Relaxed structures from a DFT study of Al on Hf's site in a stack of amorphous HfO2 between TiN(001) electrodes

They can include metastable forms and reference structures, such as a clean host or a free molecule. Learned potentials proposed many of the starting structures, and made any amorphous part.

A periodic cell (AlHf52N65O106Ti65), relaxed in r2SCAN:
289
Lattice="10.79 0 0 0 10.79 0 -0.3902 -0.1193 27.2244" pbc="T T T"
Ti 5.696 5.711 0.041
N 1.146 6.928 0.045
N 9.424 8.635 0.008
N 0.32 0.302 0.076
Ti 2.401 0.706 0.055
N 4.475 1.15 0.072
Ti 6.532 1.662 0.078
N 8.623 1.979 0.08
Ti 10.691 2.303 0.099
Ti 8.16 4.055 0.069
Ti 1.617 4.915 0.063
N 7.77 6.139 0.065
Ti 9.846 6.543 0.095
Ti 3.24 7.33 0.064
Ti 7.313 8.131 0.076
Ti 0.751 9.026 0.112
Ti 4.868 9.867 0.085
Ti 9.068 10.763 0.123
N 2.395 0.724 2.145
N 6.538 1.566 2.149
N 10.697 2.381 2.138
Ti 1.996 2.788 2.113
N 4.051 3.219 2.103
Ti 6.116 3.626 2.106
N 8.195 4.051 2.14
Ti 10.285 4.467 2.1
N 1.568 4.866 2.123
Ti 3.62 5.295 2.108
N 5.704 5.707 2.109
N 3.224 7.361 2.13
Ti 5.306 7.783 2.147
N 7.365 8.203 2.137
Ti 9.439 8.603 2.095
Ti 2.813 9.438 2.071
Ti 6.939 10.295 2.081
Ti 0.319 0.318 2.177
Ti 4.47 1.139 2.151
Ti 8.617 1.975 2.167
Ti 7.778 6.13 2.157
N 9.858 6.535 2.155
Ti 1.148 6.935 2.158
N 0.735 9.023 2.169
N 4.877 9.858 2.154
N 9.032 10.695 2.164
Ti 10.687 2.383 4.235
N 1.974 2.798 4.241
Ti 4.044 3.222 4.238
N 6.119 3.631 4.23
Ti 8.198 4.044 4.245
N 10.277 4.458 4.238
Ti 1.57 4.87 4.228
N 3.632 5.287 4.241
Ti 5.697 5.706 4.239
N 1.147 6.949 4.248
Ti 3.217 7.375 4.25
N 5.298 7.781 4.24
N 0.315 0.311 4.285
Ti 2.393 0.713 4.283
N 4.461 1.142 4.266
Ti 6.54 1.544 4.27
N 8.614 1.968 4.265
N 7.786 6.122 4.252
Ti 9.864 6.54 4.272
Ti 7.379 8.213 4.26
N 9.447 8.612 4.263
Ti 0.732 9.033 4.263
N 2.808 9.443 4.258
Ti 4.879 9.853 4.268
N 6.953 10.273 4.258
Ti 9.026 10.679 4.291
Ti 6.12 3.614 6.338
N 5.71 5.702 6.325
Ti 1.135 6.951 6.334
N 3.224 7.365 6.346
Ti 5.312 7.792 6.334
Ti 0.311 0.328 6.395
N 2.38 0.738 6.401
Ti 4.448 1.161 6.384
N 6.533 1.546 6.381
Ti 8.604 1.968 6.366
N 10.679 2.384 6.397
Ti 1.952 2.791 6.362
N 4.04 3.208 6.363
N 8.199 4.035 6.351
Ti 10.289 4.453 6.352
N 1.559 4.872 6.383
Ti 3.641 5.268 6.391
Ti 7.789 6.111 6.361
N 9.868 6.528 6.373
N 7.383 8.197 6.365
Ti 9.465 8.607 6.41
N 0.73 9.031 6.373
Ti 2.799 9.453 6.44
N 4.879 9.864 6.377
Ti 6.954 10.263 6.418
N 9.027 10.682 6.41
Ti 3.24 7.326 8.349
Ti 4.053 3.223 8.448
N 6.12 3.616 8.384
Ti 8.194 3.965 8.409
N 10.278 4.454 8.448
Ti 5.708 5.714 8.379
Ti 9.95 6.496 8.443
N 1.162 6.958 8.437
N 5.305 7.787 8.432
Ti 7.368 8.216 8.425
Ti 0.719 8.992 8.425
Ti 4.92 9.843 8.422
Ti 2.344 0.791 8.482
Ti 6.522 1.543 8.458
N 8.566 1.951 8.529
N 1.943 2.811 8.466
Ti 1.517 4.866 8.517
N 3.642 5.288 8.547
N 7.798 6.097 8.49
N 2.826 9.411 8.55
Ti 9.008 10.701 8.494
N 0.308 0.332 8.579
N 4.436 1.171 8.618
Ti 10.662 2.442 8.557
N 9.486 8.6 8.577
N 6.947 10.235 8.615
O 5.726 5.713 10.423
O 10.361 2.289 10.513
O 8.169 4.027 10.46
O 7.614 8.133 10.486
O 0.761 9.208 10.521
O 2.406 0.577 10.612
O 6.449 1.35 10.588
O 4.101 3.196 10.576
O 1.678 5.144 10.568
Hf 7.682 5.963 10.636
O 9.823 6.473 10.594
Hf 3.777 5.209 10.728
Hf 2.863 9.278 10.67
O 4.75 10.222 10.688
O 8.975 10.648 10.691
Al 4.499 1.406 10.771
O 3.43 7.345 11.052
Hf 0.319 0.58 11.181
Hf 9.714 8.492 11.159
Hf 6.743 9.92 11.229
Hf 8.257 2.2 11.278
Hf 0.544 5.571 12.159
O 5.691 8.479 12.501
O 4.195 1.57 12.629
O 8.333 9.003 12.63
O 7.636 6.119 12.684
O 1.273 1.353 12.788
O 9.58 1.57 12.824
O 7.209 3.045 12.781
O 4.232 5.363 12.786
O 10.512 7.402 12.759
O 2.643 9.226 12.808
O -0.104 9.912 12.775
O 7.012 0.282 12.919
O 1.885 3.973 13.025
O 10.008 4.325 12.972
Hf 3.976 7.446 13.22
O 1.887 6.575 13.503
Hf 2.83 0.411 13.641
Hf 3.803 3.521 13.624
Hf 7.174 7.787 13.784
Hf 8.98 10.644 13.785
Hf 0.393 2.84 13.932
Hf 7.783 4.491 13.891
Hf 0.85 8.45 14.119
O 5.464 7.148 14.646
Hf 6.122 0.72 14.746
O 4.442 10.298 14.705
O 2.503 2.151 14.772
O 7.371 9.401 14.998
O 5.024 2.341 15.071
O 6.271 4.695 15.128
O 2.947 7.88 15.146
O 1.77 10.145 15.135
O 8.071 1.158 15.172
O 8.18 6.55 15.348
O 9.946 9.579 15.305
O 8.968 3.869 15.382
O 3.45 4.486 15.43
O 0.597 4.616 15.423
O -0.051 1.555 15.499
Hf 2.072 5.954 15.582
O 0.31 7.151 15.772
Hf 9.769 5.516 16.393
Hf 6.221 6.223 16.383
Hf 3.753 9.414 16.414
Hf 9.056 2.286 16.646
Hf 3.555 2.609 16.564
Hf 0.441 10.634 16.621
O 6.218 -0.018 16.72
Hf 8.03 9.638 16.915
O 3.273 0.668 17.054
O 4.802 7.774 17.096
O 9.362 0.413 17.404
O 7.391 2.424 17.677
O 10.218 3.637 17.699
O 7.687 5.277 17.701
O 2.115 6.355 17.658
O 1.99 9.289 17.696
O 5.026 5.211 17.801
O 7.268 7.884 17.835
O 4.963 2.514 17.99
O 2.394 3.581 17.973
O 10.153 9.096 17.976
O 1.023 1.085 18.133
O 10.066 6.408 18.263
Hf 0.814 7.736 18.508
O 4.498 9.89 18.464
Hf 5.966 0.828 18.66
Hf 6.407 3.858 18.67
O 7.583 10.417 18.836
Hf 3.298 5.221 18.936
Hf 2.686 0.11 19.045
Hf 5.389 8.105 19.035
Hf 0.694 2.881 19.117
Hf 8.32 6.528 19.396
Hf 9.543 10.385 19.569
O 9.75 1.602 19.791
O 3.804 7.05 19.919
O 6.829 2.124 20.07
O 6.39 6.646 20.084
O 0.719 10.042 20.111
O 4.441 1.015 20.18
O 4.703 4.215 20.22
O 7.62 4.55 20.236
O 8.665 8.49 20.183
O 1.964 1.637 20.424
O 2.07 4.361 20.395
O 1.159 7.088 20.381
O 10.346 3.828 20.546
O 5.969 9.353 20.596
O 3.069 9.646 20.755
Hf 8.54 2.807 20.86
O 9.367 6.259 21.195
Hf 3.443 2.848 21.48
Hf 0.446 5.366 21.497
Hf 5.763 5.373 21.668
Hf 1.518 -0.015 21.834
Hf 2.798 7.642 21.756
Hf 7.668 9.072 21.834
Hf 4.728 10.445 21.799
O 9.07 10.626 21.792
O 3.308 0.962 22.553
O 6.663 7.243 22.639
O 4.98 3.506 22.698
O 4.178 6.172 22.654
O 8.43 2.376 22.773
O 1.726 6.237 22.819
O 4.284 8.669 22.77
O 2.224 3.543 22.95
O 1.724 9.117 22.924
O 7.093 4.787 23.016
O 6.443 10.378 22.958
O 0.547 1.206 23.057
O 10.085 4.814 23.12
Hf 8.552 6.205 23.065
O 8.995 8.213 23.112
Hf 9.436 0.987 23.586
Hf 2.956 5.232 24.294
Hf 5.175 7.554 24.292
Hf 5.934 3.596 24.602
Hf 1.723 2.384 24.667
O 5.12 5.553 24.99
O 3.085 7.253 24.988
Hf 2.323 9.272 24.974
O 8.564 10.522 24.963
O 6.108 1.615 25.08
O 10.353 2.303 25.063
O 3.61 3.307 25.104
Hf 9.843 4.315 25.108
O 9.25 6.389 25.062
O 6.937 8.276 25.126
Hf 9.204 8.474 25.128
O 4.543 9.536 25.132
Hf 6.394 10.447 25.071
O 2.13 0.503 25.176
O 7.857 3.888 25.25
O 1.198 4.559 25.158
O 0.338 8.929 25.226
N 1.604 2.635 27.083
N 5.725 3.556 27.078
N 2.428 9.292 27.146
Ti 3.673 3.09 27.217
N 9.899 4.332 27.215
N 3.24 5.178 27.198
N 4.914 7.652 27.218
N 6.562 10.206 27.189

A periodic cell (AlHf52N65O106Ti65), relaxed in r2SCAN:
289
Lattice="10.79 0 0 0 10.79 0 -0.3902 -0.1193 27.2244" pbc="T T T"
Ti 2.425 0.689 0.049
Ti 5.724 5.689 0.04
N 1.177 6.906 0.045
N 9.455 8.618 0.006
N 0.348 0.286 0.072
N 4.506 1.132 0.061
Ti 6.562 1.65 0.078
N 8.654 1.962 0.072
Ti 10.718 2.289 0.093
Ti 8.188 4.035 0.067
Ti 1.646 4.891 0.062
N 7.798 6.121 0.065
Ti 9.876 6.525 0.096
Ti 3.266 7.31 0.055
Ti 7.341 8.11 0.07
Ti 0.785 9.004 0.109
Ti 4.89 9.85 0.086
Ti 9.102 10.747 0.124
N 2.43 0.701 2.134
Ti 4.506 1.118 2.147
N 6.576 1.545 2.149
N 10.733 2.36 2.14
Ti 2.028 2.767 2.114
N 4.087 3.197 2.1
Ti 6.155 3.604 2.105
Ti 10.319 4.444 2.101
N 1.602 4.842 2.124
Ti 3.656 5.269 2.114
N 5.741 5.682 2.108
N 3.26 7.336 2.124
Ti 5.343 7.758 2.145
N 7.401 8.178 2.134
Ti 9.472 8.578 2.094
Ti 2.847 9.412 2.069
N 4.914 9.835 2.141
Ti 6.979 10.275 2.083
Ti 0.353 0.296 2.176
Ti 8.655 1.955 2.156
N 8.232 4.03 2.15
Ti 7.816 6.106 2.152
N 9.892 6.512 2.159
Ti 1.181 6.91 2.155
N 0.768 8.999 2.163
N 9.069 10.673 2.163
N 4.506 1.115 4.242
N 2.021 2.773 4.239
Ti 4.089 3.194 4.235
N 6.162 3.604 4.238
N 10.32 4.433 4.244
Ti 1.609 4.842 4.23
N 3.676 5.258 4.247
Ti 5.747 5.672 4.239
N 1.188 6.921 4.246
Ti 3.259 7.345 4.247
N 5.34 7.752 4.234
N 2.85 9.414 4.245
Ti 4.925 9.827 4.238
N 6.997 10.246 4.247
N 0.361 0.284 4.281
Ti 2.437 0.686 4.262
Ti 6.586 1.526 4.266
N 8.658 1.945 4.277
Ti -0.057 2.36 4.252
Ti 8.243 4.019 4.254
N 7.827 6.093 4.259
Ti 9.901 6.51 4.275
Ti 7.423 8.181 4.259
N 9.488 8.584 4.257
Ti 0.771 9.003 4.257
Ti 9.069 10.652 4.286
Ti 4.502 1.124 6.34
N 5.756 5.666 6.343
Ti 1.19 6.915 6.33
N 3.271 7.329 6.337
Ti 5.352 7.745 6.321
Ti 0.368 0.292 6.388
N 2.436 0.702 6.388
N 6.583 1.518 6.37
Ti 8.663 1.939 6.414
N -0.048 2.357 6.39
Ti 2.021 2.768 6.359
N 4.096 3.178 6.387
Ti 6.166 3.589 6.358
N 8.249 4.009 6.361
Ti 10.34 4.426 6.367
N 1.614 4.842 6.391
Ti 3.696 5.241 6.387
Ti 7.823 6.077 6.389
N 9.912 6.499 6.382
N 7.429 8.164 6.359
Ti 9.514 8.582 6.401
N 0.78 8.996 6.368
Ti 2.85 9.412 6.412
N 4.93 9.825 6.353
Ti 7 10.229 6.395
N 9.079 10.649 6.389
Ti 3.29 7.291 8.329
Ti 6.49 1.498 8.428
N 6.177 3.583 8.424
Ti 8.243 3.993 8.392
Ti 5.742 5.663 8.415
N 1.213 6.928 8.427
N 5.35 7.739 8.395
Ti 7.413 8.166 8.415
Ti 0.76 8.957 8.421
Ti 4.981 9.818 8.429
Ti 9.055 10.624 8.449
N 0.371 0.286 8.546
Ti 2.491 0.733 8.482
N 4.501 1.106 8.457
Ti 0.022 2.42 8.481
N 2.035 2.775 8.482
Ti 4.106 3.15 8.507
N 10.335 4.423 8.479
Ti 1.583 4.856 8.539
N 7.838 6.061 8.533
Ti 9.993 6.474 8.462
N 2.874 9.362 8.533
N 8.632 1.934 8.558
N 3.701 5.26 8.61
N 9.526 8.574 8.57
N 7.006 10.211 8.582
O 10.588 2.234 10.484
O 1.748 5.172 10.542
O 5.754 5.741 10.462
O 7.644 8.114 10.511
O 0.796 9.128 10.515
O 4.878 9.848 10.497
O 2.429 0.474 10.567
O 6.557 1.36 10.608
O 9.843 6.491 10.598
O 9.069 10.656 10.649
Hf 8.576 2.019 10.733
O 4.292 3.271 10.706
Hf 7.713 5.976 10.689
Hf 2.959 9.26 10.672
O 8.156 3.984 10.843
Hf 3.812 5.243 10.9
Hf 0.516 0.476 11.083
O 3.42 7.34 11.161
Hf 9.722 8.521 11.168
Hf 6.711 9.852 11.252
Al 5.348 2.204 11.627
Hf 0.668 5.666 12.154
O 5.754 8.478 12.57
O 1.231 1.453 12.744
O 8.348 9.043 12.657
O -0.156 10.084 12.728
O 9.027 2.005 12.778
O 6.253 3.252 12.823
O 7.738 5.963 12.8
O 10.507 7.486 12.766
O 2.621 9.336 12.804
O 6.938 0.263 12.892
O 4.461 1.289 12.863
O 10.118 4.391 12.904
O 4.355 5.617 12.912
O 1.89 4.231 13.028
Hf 8.152 3.985 13.321
Hf 3.996 7.632 13.328
O 1.89 6.728 13.541
Hf 2.789 0.541 13.676
Hf 8.89 0.032 13.753
Hf 7.286 7.742 13.838
Hf 0.656 3.029 13.956
Hf 0.8 8.554 14.129
Hf 4.887 4.098 14.189
Hf 5.963 0.637 14.659
O 4.321 10.22 14.745
O 5.532 7.289 14.756
O 2.345 2.143 14.917
O 7.338 9.543 14.941
O 7.843 1.36 15.033
O 6.327 4.836 15.147
O 1.69 10.216 15.135
O 8.814 4.029 15.218
O 2.937 7.931 15.233
O 9.88 9.613 15.208
O 10.513 1.554 15.313
O 5.008 2.333 15.29
O 0.551 4.664 15.462
O 3.496 4.605 15.624
Hf 2.028 6.02 15.569
O 8.161 6.871 15.565
O 0.271 7.208 15.768
Hf 9.671 5.6 16.365
Hf 0.295 -0.069 16.535
Hf 8.893 2.375 16.49
Hf 6.236 6.412 16.506
Hf 3.718 9.435 16.5
Hf 3.419 2.619 16.603
O 6.119 -0.06 16.718
Hf 7.943 9.638 16.902
O 3.297 0.681 17.135
O 4.765 7.814 17.179
O 9.194 0.488 17.262
O 7.264 2.458 17.597
O 10.096 3.64 17.618
O 7.681 5.308 17.707
O 2.065 6.425 17.675
O 1.928 9.329 17.708
O 5.038 5.319 17.873
O 7.18 7.902 17.916
O 10.062 9.181 17.937
O 0.954 1.134 18.045
O 2.277 3.646 17.98
O 4.84 2.605 18.073
O 10.011 6.462 18.248
Hf 0.748 7.798 18.51
Hf 5.873 0.875 18.617
O 4.444 9.906 18.552
Hf 6.358 3.886 18.664
O 7.51 10.459 18.832
Hf 3.249 5.26 18.923
Hf 2.598 0.122 19.047
Hf 0.589 2.907 19.046
Hf 5.33 8.131 19.128
Hf 8.285 6.537 19.423
Hf 9.456 10.406 19.563
O 9.691 1.615 19.769
O 6.802 2.156 20.026
O 3.755 7.061 19.965
O 0.663 10.061 20.067
O 4.411 1.055 20.233
O 4.656 4.254 20.238
O 7.57 4.576 20.238
O 6.372 6.686 20.155
O 8.629 8.516 20.193
O 1.898 1.661 20.387
O 2.045 4.398 20.407
O 1.107 7.12 20.383
O 10.287 3.869 20.492
O 5.931 9.363 20.66
Hf 8.493 2.831 20.845
O 3.016 9.674 20.778
O 9.334 6.271 21.208
Hf 3.408 2.859 21.438
Hf 0.426 5.375 21.484
Hf 5.727 5.374 21.679
Hf 1.454 -0.011 21.819
Hf 2.75 7.655 21.775
Hf 4.678 10.476 21.831
O 9.052 10.629 21.8
Hf 7.639 9.077 21.863
O 3.229 0.978 22.564
O 4.952 3.509 22.693
O 4.155 6.193 22.671
O 6.636 7.254 22.689
O 8.389 2.378 22.756
O 1.696 6.239 22.822
O 4.208 8.699 22.825
O 2.214 3.551 22.944
O 1.649 9.13 22.921
O 0.516 1.229 23.046
O 7.074 4.782 23.015
O 6.416 10.388 22.977
O 10.067 4.8 23.109
Hf 8.534 6.197 23.079
O 8.984 8.206 23.116
Hf 9.411 1.009 23.586
Hf 2.965 5.214 24.276
Hf 5.173 7.551 24.308
Hf 1.737 2.367 24.636
Hf 5.943 3.587 24.586
Hf 2.343 9.262 24.946
O 5.128 5.541 24.99
O 3.082 7.237 25
O 8.58 10.512 24.958
O 6.135 1.609 25.079
O 10.364 2.298 25.066
O 3.621 3.292 25.098
Hf 9.863 4.312 25.106
O 9.271 6.384 25.063
O 6.954 8.269 25.14
Hf 9.228 8.468 25.125
Hf 6.412 10.438 25.082
O 2.136 0.488 25.17
O 7.874 3.886 25.242
O 1.213 4.542 25.158
O 0.364 8.904 25.235
O 4.561 9.529 25.155
N 1.629 2.618 27.089
N 5.751 3.539 27.077
N 2.455 9.273 27.133
Ti 3.701 3.068 27.212
N 9.926 4.313 27.217
N 3.267 5.157 27.206
N 4.942 7.63 27.209
N 6.591 10.188 27.197

A periodic cell (AlHf52N65O106Ti65), relaxed in r2SCAN:
289
Lattice="10.79 0 0 0 10.79 0 -0.3902 -0.1193 27.2244" pbc="T T T"
Ti 5.726 5.686 0.038
N 1.179 6.903 0.041
N 9.454 8.613 0.008
N 0.349 0.281 0.07
Ti 2.427 0.684 0.052
N 4.508 1.127 0.057
Ti 6.565 1.644 0.074
N 8.655 1.958 0.07
Ti 10.719 2.283 0.093
Ti 8.19 4.032 0.066
Ti 1.649 4.891 0.062
N 7.801 6.117 0.063
Ti 9.879 6.519 0.095
Ti 3.268 7.305 0.057
Ti 7.343 8.105 0.071
Ti 0.78 8.999 0.11
Ti 4.893 9.847 0.085
Ti 9.103 10.742 0.121
N 2.433 0.7 2.132
Ti 4.509 1.117 2.144
N 6.578 1.543 2.145
N 10.735 2.357 2.137
Ti 2.031 2.765 2.108
N 4.09 3.195 2.096
Ti 6.159 3.602 2.098
N 8.234 4.028 2.144
Ti 10.321 4.442 2.098
N 1.605 4.841 2.121
Ti 3.659 5.268 2.108
N 5.743 5.68 2.104
Ti 7.817 6.104 2.15
N 3.262 7.334 2.123
Ti 5.346 7.756 2.142
N 7.402 8.176 2.132
Ti 9.473 8.575 2.093
Ti 2.849 9.411 2.064
N 4.916 9.832 2.14
Ti 6.98 10.272 2.079
Ti 0.354 0.294 2.174
Ti 8.656 1.953 2.155
N 9.894 6.509 2.157
Ti 1.183 6.907 2.152
N 0.77 8.997 2.161
N 9.07 10.671 2.158
N 4.508 1.115 4.238
Ti -0.054 2.36 4.245
N 2.024 2.773 4.23
Ti 4.092 3.196 4.227
N 6.166 3.605 4.23
Ti 8.245 4.019 4.25
N 10.322 4.433 4.237
Ti 1.613 4.843 4.223
N 3.679 5.259 4.241
Ti 5.748 5.674 4.234
N 1.19 6.921 4.242
Ti 3.262 7.346 4.242
N 5.342 7.753 4.231
N 2.853 9.415 4.241
Ti 4.927 9.827 4.237
N 6.999 10.246 4.243
N 0.363 0.284 4.273
Ti 2.44 0.686 4.254
Ti 6.588 1.525 4.264
N 8.66 1.945 4.271
N 7.83 6.094 4.253
Ti 9.903 6.511 4.273
Ti 7.424 8.182 4.256
N 9.49 8.584 4.252
Ti 0.774 9.003 4.252
Ti 9.07 10.651 4.28
Ti 4.504 1.127 6.336
Ti 2.023 2.77 6.347
Ti 6.17 3.589 6.348
N 5.759 5.671 6.332
Ti 1.194 6.918 6.327
N 3.274 7.334 6.331
Ti 5.354 7.753 6.318
Ti 0.369 0.292 6.374
N 2.438 0.706 6.384
N 6.587 1.521 6.367
Ti 8.666 1.944 6.397
N -0.046 2.358 6.375
N 4.099 3.182 6.375
N 8.252 4.01 6.354
Ti 10.343 4.429 6.355
N 1.616 4.845 6.384
Ti 3.697 5.248 6.385
Ti 7.827 6.075 6.381
N 9.915 6.501 6.374
N 7.431 8.166 6.358
Ti 9.515 8.582 6.391
N 0.781 8.998 6.361
Ti 2.852 9.417 6.41
N 4.932 9.83 6.352
Ti 7.001 10.236 6.392
N 9.08 10.653 6.386
Ti 3.289 7.309 8.324
Ti 6.511 1.503 8.422
N 6.178 3.59 8.403
Ti 8.248 3.99 8.402
Ti 5.755 5.673 8.399
Ti 9.998 6.476 8.444
N 1.217 6.93 8.426
N 5.351 7.751 8.393
Ti 7.413 8.18 8.416
Ti 0.759 8.965 8.415
Ti 4.98 9.833 8.428
N 0.37 0.285 8.512
Ti 2.477 0.741 8.486
N 4.504 1.116 8.456
Ti 0.022 2.417 8.464
N 2.038 2.78 8.466
Ti 4.106 3.153 8.491
N 10.34 4.427 8.457
Ti 1.58 4.854 8.529
N 7.845 6.072 8.527
N 2.873 9.377 8.526
Ti 9.063 10.622 8.452
N 8.639 1.934 8.573
N 3.7 5.271 8.581
N 9.528 8.571 8.556
N 7.006 10.217 8.581
O 10.625 2.26 10.434
O 5.77 5.753 10.444
O 7.652 8.124 10.51
O 0.787 9.128 10.507
O 4.866 9.897 10.517
O 2.373 0.479 10.577
O 6.599 1.373 10.618
O 4.293 3.302 10.628
O 8.167 3.999 10.633
O 1.731 5.135 10.566
O 9.868 6.478 10.612
O 9.094 10.62 10.588
Hf 7.722 5.969 10.676
Hf 2.94 9.287 10.658
Hf 8.624 2.076 10.786
Hf 3.808 5.283 10.808
Hf 0.445 0.493 11.143
O 3.428 7.35 11.114
Hf 9.722 8.52 11.168
Hf 6.705 9.881 11.261
Al 5.364 2.253 11.547
Hf 0.586 5.654 12.133
O 9.372 1.619 12.626
O 5.729 8.473 12.557
O 8.32 9.085 12.645
O -0.129 9.974 12.727
O 1.249 1.392 12.793
O 4.263 1.625 12.805
O 6.117 3.324 12.774
O 7.64 6.073 12.803
O 10.454 7.445 12.792
O 2.66 9.308 12.803
O 6.834 0.274 12.943
O 10.196 4.3 12.893
O 4.298 5.542 12.87
O 2.113 4.071 13.088
Hf 3.986 7.545 13.277
O 1.852 6.654 13.522
Hf 8.921 -0.01 13.741
Hf 2.831 0.494 13.652
Hf 4.072 3.696 13.832
Hf 7.493 4.334 13.797
Hf 0.597 2.987 13.923
Hf 7.234 7.841 13.869
Hf 0.8 8.538 14.114
Hf 6.072 0.718 14.815
O 2.542 2.219 14.821
O 5.489 7.335 14.756
O 4.382 10.317 14.767
O 7.937 1.538 14.906
O 7.416 9.584 15.009
O 6.144 4.834 15.061
O 1.751 10.217 15.142
O 2.902 7.925 15.181
O 9.995 9.604 15.179
O 5.053 2.391 15.276
O 8.791 4.082 15.32
O -0.103 1.659 15.402
O 0.543 4.663 15.427
O 8.098 6.817 15.542
O 3.443 4.578 15.58
Hf 2.01 6.008 15.576
O 0.253 7.202 15.793
Hf 9.686 5.62 16.372
Hf 3.647 9.438 16.442
Hf 0.343 -0.049 16.547
Hf 8.954 2.404 16.512
Hf 6.137 6.347 16.466
Hf 3.503 2.62 16.639
O 6.251 0.022 16.776
Hf 8.009 9.609 16.985
O 9.197 0.481 17.076
O 3.168 0.694 17.096
O 4.683 7.781 17.174
O 10.142 3.672 17.65
O 7.352 2.479 17.66
O 7.601 5.319 17.719
O 2.02 6.388 17.683
O 1.909 9.316 17.71
O 4.966 5.221 17.829
O 7.12 7.905 17.937
O 2.313 3.592 18.011
O 10.048 9.208 17.983
O 0.894 1.09 18.141
O 4.904 2.491 18.079
O 9.959 6.484 18.261
Hf 0.723 7.787 18.512
O 4.452 9.944 18.472
Hf 5.952 0.83 18.716
Hf 6.346 3.867 18.672
Hf 3.218 5.252 18.942
O 7.642 10.49 18.857
Hf 2.606 0.123 19.056
Hf 0.598 2.897 19.081
Hf 5.284 8.14 19.104
Hf 8.229 6.53 19.426
Hf 9.509 10.379 19.714
O 9.671 1.603 19.808
O 3.722 7.055 19.95
O 6.802 2.149 20.085
O 6.311 6.691 20.149
O 0.708 10.038 20.117
O 4.413 1.044 20.247
O 4.638 4.233 20.234
O 7.533 4.58 20.248
O 8.615 8.486 20.216
O 1.914 1.648 20.416
O 2.016 4.386 20.413
O 1.087 7.116 20.383
O 10.278 3.865 20.503
O 5.959 9.427 20.585
O 3.056 9.655 20.764
Hf 8.494 2.847 20.877
O 9.303 6.248 21.211
Hf 3.417 2.846 21.454
Hf 0.407 5.383 21.484
Hf 5.726 5.349 21.68
Hf 2.758 7.64 21.779
Hf 4.699 10.46 21.832
O 9.069 10.574 21.833
Hf 1.508 -0.013 21.857
Hf 7.618 9.029 21.879
O 3.264 0.959 22.582
O 4.96 3.493 22.694
O 4.148 6.167 22.662
O 6.639 7.225 22.679
O 8.399 2.34 22.769
O 1.691 6.226 22.819
O 4.263 8.66 22.776
O 1.699 9.115 22.933
O 2.225 3.532 22.956
O 7.081 4.752 23.006
O 6.43 10.36 22.974
O 0.528 1.21 23.057
O 10.066 4.785 23.111
Hf 8.531 6.173 23.093
O 8.983 8.18 23.122
Hf 9.431 0.993 23.617
Hf 2.967 5.206 24.278
Hf 5.169 7.54 24.312
Hf 5.947 3.575 24.598
Hf 1.746 2.366 24.665
O 5.133 5.535 24.982
O 3.087 7.231 24.988
Hf 2.338 9.254 24.98
O 8.579 10.498 24.969
O 6.138 1.596 25.07
O 10.366 2.288 25.071
O 3.629 3.287 25.1
Hf 9.869 4.307 25.115
O 9.277 6.371 25.071
O 6.952 8.256 25.133
Hf 9.226 8.453 25.13
O 4.557 9.52 25.135
Hf 6.411 10.425 25.087
O 2.139 0.483 25.172
O 7.879 3.882 25.239
O 1.215 4.541 25.157
O 0.356 8.904 25.229
N 1.633 2.614 27.08
N 5.755 3.535 27.068
N 2.455 9.269 27.143
Ti 3.706 3.065 27.214
N 9.929 4.307 27.22
N 3.271 5.154 27.199
N 4.943 7.627 27.202
N 6.592 10.181 27.195
